TiCd [P4/nmm], (100) surface, 8.6 Å film
functional: r²SCAN
work function φ: 3.9 eV

trigonal MoSeTe [P-3m1], nanosheet, number of layers: 1
functional: PBE+D2
remark: doubtful
CBM depth below vacuum: 4.2 eV

Si2GeO6 [C2]
functional: GGA-PBE
orientationally averaged electronic relative permittivity ε_r,∞: 2.617
orientationally averaged refractive index in the long-wavelength limit: 1.618

NbMo2S3Se3 [P3m1], neutral Mo-on-Nb antisite, 36-atom cell, from the pure elements
functional: PET-OMAD-S (machine-learned potential)
remark: doubtful: it includes the strain energy of another functional's geometry
E_form: 0.4 eV

Sc3InAlN5 [Imm2]
functional: r²SCAN
average volume per atom: 11 A^3/atom

zircon-type hafnium silicate
functional: r²SCAN
calculated band gap: 6.0 eV
measured: HfSiO4 (amorphous): band gap 6.0 eV

WMo2 [Fmmm], (001) surface, 13.5 Å film
functional: LDA (VWN)
calculated band gap: 0.0 eV

trigonal Cs2GaH6Li [P-3m1]
functional: PET-MAD-S 1.6 (machine-learned potential)
bulk modulus: 18 GPa

Cu [Fm-3m], (311) surface, 10.8 Å film
functional: GGA-PBEsol
mean density of states in a window of roughly ±0.2 eV centred on E_F: 0.293 states/eV per atom

rhombohedral cadmium silicon arsenide(11-20) [R3m], 6.2 Å thick film
functional: GGA-PBE
average nearest-neighbour interatomic distance: 2.433 Å
film thickness t from the outermost nuclear positions: 5.029 Å
closest atom–atom distance: 2.324 Å

monoclinic Ge2MgO6Zn [Cm]
functional: SevenNet-0 (machine-learned potential)
average volume per atom: 11 A^3/atom

Mo2Re [Fmmm], (100) surface, 7.8 Å film
functional: GGA-PBEsol
mean density of states in a window of roughly ±0.2 eV centred on E_F: 1.151 states/eV per atom